Calculated properties

According to DD-PBE0, interstitial H in amorphous InGaZnO4 (Fermi level at the conduction band minimum, against ½H2) (remark: a learned potential made the glass; the activation energy is too high, to judge by measurements) has a SD over samples of E_f,min + Em,LR, q = +1 of 0.08 eV. According to hybrid DFT (HSE06), interstitial H in non-crystalline In-Zn oxide of metal ratio In:Zn = 1:1 (EF − E_CBM = 0, Δμ = 0 with respect to ½H2) (remark: a learned potential made the glass; the activation energy is too high, to judge by measurements) has a SD over samples of E_f,min + Em,LR, q = +1 of 0.09 eV. According to DFT (r2SCAN), hydrogen interstitial (H_i) in a-In-Ga-Zn-O with In:Ga:Zn = 2:1:3 (EF − E_CBM = 0, Δμ = 0 with respect to ½H2) (remark: a learned potential made the glass; the activation energy is too high, to judge by measurements) has a SD over samples of E_f,min + Em,LR, q = +1 of 0.10 eV. According to DD-PBE0, oxygen vacancy in amorphous In2O3 (EF − E_CBM = 0, Δμ = 0 with respect to ½O2) (remark: a learned potential made the glass; not checked against measurements) has a SD over samples of E_f,min + Em,LR, q = +2 of 0.28 eV.